First-principles data

- O_i point defect near the interface of a-ZrO$_2$ on a-Al$_2$O$_3$, 2.6 Å deep in the a-Al$_2$O$_3$ layer measured from interface 2, with bonds to 2 Al and 1 O when charged +2, and to 3 Al when charged -2: HISS (remark: one site in one model; a metastable level in HSE06; the defect moves or rebonds away from this site; its depth differs with its charge; the same calculation in HSE06 missed its lab check) (0/-1) charge transition level above the a-ZrO$_2$ VBM 2.71 eV